First-principles data

## perovskite (BaTiO₃)_8 cell with In occupying 1 and Nb occupying 1 of the Ti positions, lowest-energy configuration found, zero stress, space group Cm, pseudocubic axes with a ≤ b ≤ c
PBEsol on r²SCAN+rVV10 geometries results
remark: not checked against measurements
site-averaged aa component of the O Born effective charge tensor: -2.94 e
average Born effective charge of O along the b axis: -2.94 e
average c-axis Born charge of oxygen: -2.79 e

## rutile TiO2 with 1 Pb for Ti and 2 F for O in 16 formula units, lowest arrangement found, stress-free, space group C2, the ideal rutile cell's axes a ≤ b
PBEsol on r²SCAN+rVV10 geometries results
remark: not checked against measurements; the rutile cell can't hold a distortion that may lower it
site-averaged aa component of the O Born effective charge tensor: -2.93 e
average Born effective charge of O along the b axis: -2.93 e
average c-axis Born charge of oxygen: -3.61 e
site-averaged aa component of the F Born effective charge tensor: -1.75 e
average Born effective charge of F along the b axis: -1.75 e
average c-axis Born charge of fluorine: -1.72 e

## B-doped anatase TiO₂ with 1 B on the Ti sublattice and 1 H at interstitial sites per 16 f.u., lowest-energy config. found, stress σ = 0, s.g. P1, ideal anatase axes a ≤ b
PBEsol on r²SCAN+rVV10 geometries results
remark: not checked against measurements
site-averaged aa component of the O Born effective charge tensor: -3.14 e
average Born effective charge of O along the b axis: -3.07 e
average c-axis Born charge of oxygen: -2.71 e
site-averaged aa component of the H Born effective charge tensor: 0.99 e
average Born effective charge of H along the b axis: 1.09 e
average c-axis Born charge of hydrogen: 0.58 e

## perovskite (CaTiO₃)_8 cell with La occupying 1 and Li occupying 1 of the Ca positions, Pm-symmetry configuration, lowest in energy of those found, stress σ = 0, pseudocubic directions with c ≥ b ≥ a
PBEsol on r²SCAN+rVV10 geometries results
remark: not checked against measurements
site-averaged aa component of the O Born effective charge tensor: -3.09 e
average Born effective charge of O along the b axis: -3.07 e
average c-axis Born charge of oxygen: -2.96 e